Computed values

| crystal | symmetry | method | result |
|---|---|---|---|
| ordered Rb1.5K0.5AgH3 | No. 164 | r2SCAN meta-GGA | average QTAIM atomic volume of Rb 32.2 Å^3; average QTAIM atomic volume of K 22.6 Å^3; average QTAIM atomic volume of Ag 35.4 Å^3; average QTAIM atomic volume of H 14.4 Å^3 |
| Ni3Fe2 | No. 43 | r2SCAN meta-GGA | theoretical bandgap energy 0.00 eV |